First-principles data

HSE06 predicts that the Mg-Zn pair (Mg$_{Al}$–Zn$_{Al}$) in AlN (charge +1, spin 3/2, about C1 symmetry, nucleus: N with 2 Al at 1.87 Å, 1 Zn at 2.00 Å and 1 Mg at 2.04 Å, 3.31 Å from the atom with the most spin) (remark: the ground state is unsure) has an isotropic ¹⁴N hyperfine coupling a of 4.65 MHz, an axial ¹⁴N hyperfine coupling b (A∥ = a + 2b) of 8.35 MHz, a quadrupole coupling eQVzz/h of ¹⁴N of 4.79 MHz, a field-gradient asymmetry η of 0.16, a net spin on the atom (in its Voronoi cell) of 0.552 electrons and a net s spin on the atom (in its PAW sphere) of 0.012 electrons.